wurtzite AlN (P63mc), Hf on Al's site next to Hf on Al's site, charge -1, spin 1/2, about Cs symmetry, nucleus: Al with 4 N at 1.77 to 1.90 Å, 3.32 Å from the atom with the most spin / HSE06 hybrid DFT (remark: the isotropic part lacks core polarization) / smallest-magnitude principal value of the ²⁷Al hyperfine tensor 37.2 MHz / aluminum-27 A-tensor principal value ranked second by magnitude 37.4 MHz / largest-magnitude principal value of the ²⁷Al hyperfine tensor 44.8 MHz